* W (tungsten) in Im-3m, #229, Ni_W at the 71° mixed 1/2⟨111⟩ dislocation, Burgers vector b = 1/2⟨111⟩, ξ = ⟨111⟩, glide on (110), linear defect density of 1 per 8.2 Å: RPBE on PBEsol geometries (remark: the same calculation in r2SCAN missed its lab check) defect–dislocation interaction energy, with attraction counted as positive 1.46 eV
* antipolar o-HfO2 (210) film (Pbca, freestanding, 7 cation layers thick), Miller indices referred to a 10.0 × 5.2 × 5.0 Å cell, clean surface: r²SCAN+rVV10 (remark: not checked against measurements) E_surf (mean of both faces) 2.16 J/m², energy with respect to the bulk monoclinic (P21/c) phase 724.4 meV per cation, bulk energy difference ΔE, parent phase minus monoclinic (P21/c) phase 24.0 meV per cation, absolute electrostatic potential energy difference between the vacuum regions on either side of the slab 0.11 eV
* dissociation of adsorbed CHNH into HCN* and H* on Si-terminated Mo5Si3(110): harmonic transition-state theory on rev-vdW-DF2 (remark: this method missed its lab check on barriers) log10 of the forward rate coefficient in s⁻¹ at 200 °C 1.3, log10 of the forward rate coefficient in s⁻¹ at 300 °C 3.5, log10 of the forward rate coefficient in s⁻¹ at 400 °C 5.0, log10 of the reverse reaction rate per site in s⁻¹ at unit coverages and 300 °C 3.0
* an intermediate of the gas-phase ligand exchange HfF4 + Al(CH3)2Cl → HfClF3 + Al(CH3)2F, singlet, with both the old and the new bonds: PW6B95-D3(BJ)//ωB97X-D3(BJ) (remark: not checked against measurements) enthalpy minus the summed enthalpies of the isolated reactants, all at 298 K -117.8 kJ mol⁻¹